Calculated properties

[PBEsol ΔSCF on r2SCAN+rVV10 geometries] p(2×2) asymmetric-dimer reconstruction of clean Ge(100), C atom (in C2H6N; bonded to 3 H and N; one of 2 alike) of the adsorbed product of the step Hf(NMe2)3* → Hf(NMe2)2* + NMe2* (earlier: Hf(NMe2)4 dissociates at its bond to NMe2), adsorbed at an areal density of 0.78/nm² (remark: not checked against measurements; the product may have lower forms): C 1s binding-energy shift relative to gas-phase Hf(NMe2)4 (C bonded to 3 H and N), averaged over 8 atoms of this kind = -0.83 eV
[PBEsol ΔSCF on r2SCAN+rVV10 geometries] hydroxylated α-Al₂O₃(0001) slab carrying 15.3 bridging OH groups per square nanometer of surface, C atom (in CH3In; bonded to 3 H and In) of the adsorbed product of the step O-H* + O-InMe2* → (O)2InMe* + CH4 (earlier: InMe3 binds at O-H and loses Me as CH4), adsorbed at an areal density of 0.73/nm² (remark: not checked against measurements; the product may have lower forms): C 1s binding energy shift with respect to C bound to 3 H and one In in gaseous trimethylindium = -0.83 eV
[HSE06 ΔSCF on r2SCAN+rVV10 geometries] OH-terminated α-cristobalite SiO₂(101) bearing 4.9 single Si–OH groups per square nanometer, C atom (in C12H33N4Ti; bonded to 3 H and C; one of 4 alike) of reacted Ti(NEtMe)4 (turned into C12H33N4Ti (with H from the slab, on O)), adsorbed at an areal density of 0.61/nm² (remark: not checked against measurements; other products may be lower): core-level C 1s binding-energy shift (relative to C bonded to 3 H and C in gaseous Ti(NEtMe)4) = 0.14 eV
[PBEsol ΔSCF on r2SCAN geometries] cubic diamond (carbon), complex of H at an interstitial site and a substitutional S dopant (Hᵢ–S_C), charge -1, atom: C with 3 C at 1.45 to 1.54 Å and 1 S at 1.71 Å, 1.7 Å from the defect (remark: such values missed their lab check; one k-point can split like atoms by about 0.3 eV): binding-energy shift of the C 1s photoemission peak from its position in the defect-free material = -2.22 eV
[r2SCAN ΔSCF on r2SCAN+rVV10 geometries] clean Ti(0001) surface, C atom (in C2H3O; bonded to 3 H and C) of reacted acetic acid (split into C2H3O (on Ti) and OH (on Ti)), adsorbed at an areal density of 0.84/nm² (remark: not checked against measurements; other products may be lower): C 1s CLS (reference: C bonded to 3 H and C in AcOH gas, adsorbate-free surface WF added) = -2.00 eV, C 1s XPS shift, initial-state part (ref. C bonded to 3 H and 1 C in AcOH gas, Φ of adsorbate-free surface added) = 0.71 eV, screening contribution to the C 1s binding energy shift with respect to C bound to 3 H and C in gaseous AcOH (adsorbate-free surface work function added) = -2.71 eV
[HSE06 ΔSCF on r2SCAN+rVV10 geometries] (1̄11)-oriented monoclinic HfO₂ after surface hydroxylation (2.3 × 10¹⁴ terminal and 2.3 × 10¹⁴ bridging OH groups/cm²), C atom (in C3H9HfNO; bonded to 3 H and N) of the adsorbed product of the step (O)2Hf(NEtMe)2* + H2O → (O)2Hf(NEtMe)(OH)* + HNEtMe (earlier: Hf(NEtMe)4 binds at O-H and loses NEtMe as HNEtMe, then the grafted group loses NEtMe as HNEtMe to another O-H), adsorbed at an areal density of 0.76/nm² (remark: not checked against measurements; the product may have lower forms): core-level C 1s binding-energy shift relative to C bonded to 3 H and N in gaseous Hf(NEtMe)4, a mean over 4 such atoms = -0.17 eV
[RPBE ΔSCF on r2SCAN+rVV10 geometries] clean, distorted cubic TaN(100) surface, C atom (bonded to 3 H and C; one of 4 alike) of intact adsorbed Hf(NEtMe)4, adsorbed at an areal density of 0.65/nm² (remark: not checked against measurements; the thin slab distorts; the surface is metastable, as it has a lower form; the slab is probably too thin, so it may be 0.4 eV off; the hole is probably overscreened in this small cell; a charge-transfer final state, so the main line may lie higher): core-level C 1s binding-energy shift (relative to C bonded to 3 H and C in gaseous Hf(NEtMe)4, after adding the adsorbate-free surface's work function) = -0.54 eV
[RPBE ΔSCF on r2SCAN+rVV10 geometries] clean Mo(110) surface, C atom (bonded to H and 2 C, and to Mo of the surface; one of 2 alike) of intact adsorbed Ru(EtCp)2, adsorbed at an areal density of 0.89/nm² (remark: not checked against measurements; partly dissociated, with a bond stretched by over 18%): core-level C 1s binding-energy shift (relative to C bonded to H, 2 C and Ru in gaseous Ru(EtCp)2, the lower in binding energy of 2 such, after adding the adsorbate-free surface's work function) = -1.50 eV